Calculations on the tetragonal MgSrCl$_4$(112) surface [I4$_1$/a, no. 88] with r2SCAN yield a surface energy γ of 0.29 J/m2.